Compound, Symmetry, Case, Method, Remark, Substitution energy [eV]
Hf3ZrMo2N6, R3, "Nb substituting for Zr, 1 in 4", DFT (r2SCAN), -, 0.27
rhombohedral GeSi5N8, R-3m, "point defect C_N (next to 4 Si), site fraction 1/16", MACE-MPA-0 (machine-learned potential), -, 2.68
trigonal NiTeSe, P3m1, "point defect S_Te, site fraction 1/9", DFT-PBEsol, -, -0.01
NbWSe2Te2, P-6m2, "In substituting for W, 1 in 4", vdW-DF-C09, doubtful: it includes the strain energy of another functional's geometry, 2.35
silicon, -, "point defect Sn_Si, site fraction 1/54", DFT-PBEsol, -, 0.63
trigonal LiAuSn2, P-3m1, "point defect In_Li, site fraction 1/9", DFT (LDA), doubtful: it includes the strain energy of another functional's geometry, 0.83
trigonal YSc2N3, P-3m1, "point defect Ti_Sc, site fraction 1/8", DFT (LDA), -, 0.18
purple plague (AuAl2), Fm-3m, "point defect Zn_Au, site fraction 1/16", SevenNet-0 (machine-learned potential), -, 1.31
wurtzite aluminum phosphide, -, "point defect Sb_P, site fraction 1/18", PBE+D3(BJ), doubtful: it includes the strain energy of another functional's geometry, 1.55
trigonal In3Al3P5As, P3m1, "point defect Sn_In (site 3 of 3), site fraction 1/12", MACE-MPA-0 (machine-learned potential), -, 0.46
monoclinic CdZn2O3, P21, "point defect Ga_Zn (site 2 of 2), site fraction 1/8", DFT-PBEsol, doubtful: it relaxed to a cell whose proportions differ from the given one's by over 8%, -0.81
CsCl-type SiRu, Pm-3m, "silicon-site vanadium, site fraction 1/16", PW91, doubtful: it includes the strain energy of another functional's geometry, 0.53
trigonal Pt2Al3, P-3m1, "point defect Sn_Al (11-fold site), -0.8% biaxial strain in the (0001) plane, 1/27 doping", DFT-PBEsol, -, 1.31
hexagonal SbVSe4, P-6m2, "point defect W_V, site fraction 1/4", SevenNet-0 (machine-learned potential), doubtful: it includes the strain energy of another functional's geometry, 0.28
rhombohedral AgLiTcCl6, R3, "point defect Ni_Li, site fraction 1/4", DFT (r2SCAN), doubtful: it includes the strain energy of another functional's geometry, -2.80
triclinic Sn6Ge3Si5, P1, "point defect Mg_Sn (site 5 of 6), site fraction 1/12", MACE-MPA-0 (machine-learned potential), -, 0.48